r²SCAN run on cubic ZnS:Al (F-43m) with Al_Zn on 3.12% of Zn sites, 8.0×10²⁰ cm⁻³, periodic dopants in the neutral charge state, lattice vectors of the r2SCAN-relaxed undoped host, spin-orbit effects omitted (remark: the same calculation in HSE06 missed its lab check; the sampled k-points may miss some valleys) finished: electron optical effective mass = 0.459 m_0, bare plasma frequency ωp = 1.55 eV
LAK on r2SCAN+rVV10 geometries run on γ-InSe (R3m) with Si on 3.12% of the In sites (5.3×10²⁰ cm⁻³), bulk layered crystal, periodic array of neutral dopants, site beside 3 Se and 1 In (in its layer's upper half, along z), at the undoped r2SCAN+rVV10 lattice, site symmetry 3m, no spin-orbit coupling (remark: the same calculation in HSE06 missed its lab check; another form is close in energy, and other methods may prefer it; the sampled k-points may miss some valleys) finished: electron optical effective mass = 0.368 m_0, bare plasma frequency ωp = 1.41 eV